hafnium zirconium oxide (HfZrO4) [Pc], Co replacing Hf, polar orthorhombic phase, Hf and Zr in alternate (001) planes, charge 0, spin 5/2, about C1 symmetry, nucleus: Zr with 7 O at 2.05 to 2.29 Å, 3.65 Å from the atom with the most spin
functional: r²SCAN on HSE06 geometries
remark: not checked against measurements; a lower, rearranged state exists
quadrupole interaction constant eQV_zz/h for zirconium-91: 20.7 MHz

N(CH3)2* + SiCl2* formation from SiCl2N(CH3)2* on the (210) plane of HfSi with a terminating Si layer (unit cell edges b < c < a)
functional: RPBE//rev-vdW-DF2
remark: not checked against measurements
surface reaction energy ΔE, each adsorbate in its own cell: 0.26 eV

Hf(N(CH3)2)2(NH3)* → Hf(N(CH3)2)2* + NH3* on Hf/N-terminated HfN(100)
functional: optB88-vdW//rev-vdW-DF2
remark: this method puts whole depositions too far uphill
surface reaction energy ΔE, each adsorbate in its own cell: -0.05 eV

Si(001)/SiO2/ZrO2 stack, O atom (bonded to 3 Zr at 1.94 to 2.27 Å; 2.5 Å from the defect's centre; 3.4 Å into the amorphous ZrO2 from the SiO2/ZrO2 interface nearest the channel's lower face) at interstitial O (charge -2; 3.2 Å into the amorphous ZrO2 from the SiO2/ZrO2 interface nearest the channel's lower face) in a stack
functional: r²SCAN ΔSCF on HSE06 geometries
remark: atoms' shifts narrowly missed their lab check; one small model of the interface; includes a wider rearrangement of the stack; without the defect, a final state kept from drawing electrons into an empty level
O 1s core-level shift (CLS) referenced to the same atom in the defect-free cell: -0.55 eV

InGaZnO4 (amorphous), Zn atom (bonded to 4 O; 3.40 Å from the defect) at interstitial H (charge +1; as a hydroxyl; nearest metals Ga at 2.6 Å, In at 2.7 Å, In at 2.7 Å, Ga at 3.0 Å and Zn at 3.4 Å)
functional: DFT (r2SCAN)
remark: such values missed their lab check; a learned potential made the glass; includes a lasting rearrangement of the glass
C_Q (e²qQ/h) of ⁶⁷Zn: 27.2 MHz
quadrupolar asymmetry parameter ηQ: 0.30

bond-breaking step HCOOH* → COOH* + hydrogen adatom on rhodium (211) with a preadsorbed CH2CHCH2 density of 2.8 nm⁻², slab cell with a surface area of 1.07 nm²
functional: harmonic transition-state theory on RPBE//rev-vdW-DF2
remark: the layer rearranges into a higher form than its reference, and a lower one may exist; the reactant is unbound in this method, so this means little
log10 kf(200 °C) in s⁻¹: 8.7
log10 kf(300 °C) in s⁻¹: 9.4
log10 kf(400 °C) in s⁻¹: 9.8

OH-terminated α-cristobalite SiO2(101) bearing 4.9 single Si–OH groups per square nanometer, Si atom (in C6H18BiClSbSi2; bonded to 3 C and Sb; one of 2 alike) of the adsorbed product of the step O-BiCl2* + Sb(SiMe3)3 → O-BiCl(Sb(SiMe3)2)* + SiMe3Cl (earlier: BiCl3 binds at O-H and loses Cl as HCl), 0.61 nm⁻² coverage
functional: r²SCAN ΔSCF on r²SCAN+rVV10 geometries
remark: its lab check passed, but had no case like this; the product may have lower forms
ΔBE_initial(Si 2p3/2) vs. substrate peak: -2.11 eV

decomposition of surface-bound HCHO to surface-bound HCO and H on Ru(0001) with 11.8 coadsorbed O atoms per nm², slab cell with a surface area of 1.02 nm²
functional: rev-vdW-DF2
remark: not checked against measurements
surface reaction energy ΔE, each adsorbate in its own cell: -0.05 eV

wurtzite GaN [P63mc], complex of a F interstitial and Mg replacing Ga, charge -1, spin 1/2, about Cs symmetry, nucleus: N with 3 Ga at 1.89 to 1.95 Å, with the most spin
functional: r²SCAN on HSE06 geometries
¹⁴N nuclear quadrupole coupling constant: 3.79 MHz
spin density integrated over the atom's Voronoi cell: 0.779 electrons

In-Zn-O in the amorphous phase (In:Zn at. ratio 5:1), O atom (bonded to 3 In and 1 Zn; 3.34 Å from the defect) at an O vacancy (charge +2; the missing O was bonded to 2 In and 2 Zn; nearest metals Zn at 2.3 Å, In at 2.4 Å, In at 2.4 Å, Zn at 2.7 Å and In at 3.8 Å)
functional: LAK on r²SCAN geometries
remark: such values missed their lab check; a learned potential made the glass
nuclear quadrupole coupling constant C_Q of ¹⁷O: -1.67 MHz

initially bare Si(111), with adatoms and rest atoms (2×2), after adsorbing 7.8 HF per nm², 1.53 nm² cell
functional: r²SCAN+rVV10
remark: a rebuilt layer, which a real surface needn't reach; from a provisional projection
mean ICOHP of the intact Si–Si back bonds before modification, for surface Si bonded to 1 H of the added atoms: -5.23 eV
average back-bond ICOHP to Si after surface modification (unbroken bonds, surface Si with 1 added H): -5.60 eV

oxygen-vacancy–hydrogen complex near the interface of an amorphous ZrO2 film on amorphous Al2O3, within non-crystalline ZrO2, 0.6 Å from interface no. 1
functional: HISS
remark: one site in one model; a metastable level in HSE06; the passivant doesn't stay bonded at the defect; a nearby site is lower; a lower state of another sort isn't counted; includes a wider rearrangement of the stack; its depth differs with its charge; the same calculation in HSE06 missed its lab check
+3/+2 trap level above the valence band edge of amorphous ZrO2: 4.59 eV
+2/+1 trap level above the valence band edge of amorphous ZrO2: 2.54 eV

monoclinic O2Zr, complex of Ti replacing Zr and N replacing O, charge +4, at a 3-fold site of O, C1 symmetry, local vibrational mode: the 2nd highest of 2, an asymmetric O-N-O stretch
functional: DFT (r2SCAN)
remark: its lab check passed, but had no case like this
harmonic wavenumber: 908 1/cm
harmonic frequency ω with nitrogen-15 substituted for the defect's nitrogen-14 atom: 890 1/cm
harmonic LVM frequency with one ¹⁶O located 1.39 Å from the defect N replaced by ¹⁸O: 897 1/cm

2H-AlN, complex of Sc replacing Al and Ge replacing Al, charge 0, spin 1/2, about C1 symmetry, nucleus: N with 2 Al at 1.84 to 1.86 Å, 1 Ge at 1.89 Å and 1 Sc at 2.08 Å, 1.89 Å from the atom with the most spin
functional: DD-PBE0 on HSE06 geometries
remark: this charge is never the stable one
¹⁴N Fermi contact hyperfine constant: 35.7 MHz
¹⁴N dipolar HFCC A_dip (A∥ = A_iso + 2A_dip): 5.16 MHz
spin density integrated over the atom's Voronoi cell: 0.108 electrons

cubic AsGa, complex of a Ga vacancy and Si replacing Ga, charge 0, Cs symmetry, local vibrational mode: the 3rd highest of 3
functional: DFT (r2SCAN)
remark: the ground state's spin is unsure
harmonic wavenumber: 354 1/cm
harmonic wavenumber for a supercell of 64 lattice sites with single-k-point sampling: 354 1/cm
wavenumber ν̃ in the harmonic approximation (Si-30 replacing Si-28 on the defect's Si site): 344 1/cm

Ga2O3 (amorphous), O atom (bonded to 3 Ga; 3.58 Å from the defect) at an O vacancy (charge +2; the missing O was bonded to 3 Ga; nearest metals Ga at 2.4 Å, Ga at 2.7 Å, Ga at 2.8 Å, Ga at 3.0 Å and Ga at 3.0 Å)
functional: HSE06 on r²SCAN geometries
remark: such values missed their lab check; a learned potential made the glass
nuclear quadrupole coupling constant C_Q of ¹⁷O: 5.67 MHz

amorphous phase of In-Ga-Zn-O with 1:1:2 cation stoichiometry, O atom (bonded to 1 In and 3 Zn; 2.95 Å from the defect) at interstitial H (charge -1; as H on metal; nearest metals Zn at 1.8 Å, Zn at 1.8 Å, Zn at 2.5 Å, Zn at 2.7 Å and In at 3.0 Å)
functional: DFT (r2SCAN)
remark: not checked against measurements; a learned potential made the glass; usually not the lowest form at this charge; without the cell's charged background, about 0.2 eV higher per unit of positive charge; with the core hole its sign may differ
O 1s binding energy shift in the initial-state approximation, relative to the O mean in the pristine film: 0.12 eV
initial-state O 1s core-level binding energy shift relative to the same atom in the defect-free structure: -0.04 eV

SiO2 on Si0.5Ge0.5(001) strained to Si, O atom (bonded to 2 Si at 1.62 Å with an angle of 128°; 2.5 Å from the defect's centre; 3.6 Å into the amorphous SiO2 from the interface) at interstitial H (charge 0; spin moment 1 μB; 1.8 Å into the amorphous SiO2 from the interface) in a stack
functional: HSE06 ΔSCF
remark: atoms' shifts narrowly missed their lab check; one small model of the interface; the alloy is an ordered stand-in; the mean of any spin-split line
ΔEB(O 1s) referenced to the average line position inside the a-SiO2 layer without the defect: -0.38 eV

magnesium zinc selenide (MgZn3Se4) [P-43m], Ge replacing Mg, ordered alloy
functional: DFT (r2SCAN)
number of unpaired electrons (q = +2): 0.0
number of unpaired electrons (q = +1): 1
number of unpaired electrons (q = 0): 0.0
Ge local moment for q = +1 (PAW sphere): 0.17 μB

intermetallic Ni2Al3 [P-3m1], boron trapped by the nickel vacancy, B with 8 Al and 3 Ni neighbors
functional: RPBE on rescaled r²SCAN geometries
remark: not checked against measurements; the lowest interstitial has a host atom off its site, which may take a high barrier to reach; in the undisturbed crystal it would dissolve less, bind to vacancies more strongly and perhaps move faster
binding energy of interstitial boron to the vacancy excluding ZPE (positive for attraction): 1.15 eV
vacancy trap binding energy for the boron interstitial (attraction positive, r2SCAN ZPVE included): 1.15 eV

Mo(CH2CHCHCH2)3 on CH2CHCHCH2/Mo(110) at a precoverage of 1.7 CH2CHCHCH2/nm², slab cell with a surface area of 1.75 nm²
functional: optB88-vdW//rev-vdW-DF2
remark: the same calculation in rev-vdW-DF2 missed its lab check on clean surfaces
adsorbate binding energy (negative = attractive): -3.58 eV

bare Pt(111), C atom (in C4H10AlO; bonded to 3 H and C; one of 2 alike) of the adsorbed product of the step AlMe2(OiPr) → AlMe(OiPr)* + Me*, coverage 0.94 per nm²
functional: r²SCAN+rVV10
remark: the program warned about the relaxation's electronic state; the product may have lower forms
distance from C to its nearest bonded H neighbour: 1.09 angstrom
C-H bond length (max): 1.10 angstrom
C-C bond distance: 1.51 angstrom
height above the topmost non-hydrogen atom of the adsorbate-free surface: 3.5 angstrom

chlorinated monoclinic HfO2(-111), with 9.2 Cl per nm², reaction Hf(CF3COO)2* + 2 Cl* → Hf vacancy + HfCl2(CF3COO)2(g) at a top Hf atom (originally bonded to 4 O and 3 Cl), 1.31 nm² cell
functional: RPBE//r²SCAN+rVV10
remark: not checked against measurements; includes the strain of a crowded layer; may include a rearrangement of the surface
energy cost of releasing the etch product from the surface into the gas phase: 0.57 eV

hydroxylated α-Al2O3(0001) with 15.3 bridging OH per nm², reaction O-H* + TiCp(NMe2)3 → O-Ti(C5H5)(NMe2)2* + HNMe2 (first ligand exchange), A_cell = 1.37 nm²
functional: RPBE//r²SCAN+rVV10
remark: r2SCAN+rVV10 missed its lab check on barriers; a lower path may exist
E(TS) − E(adsorbed reactants): 2.00 eV
saddle-point energy relative to the reactant asymptote: 2.69 eV
reverse activation energy relative to the adsorbed products: 0.16 eV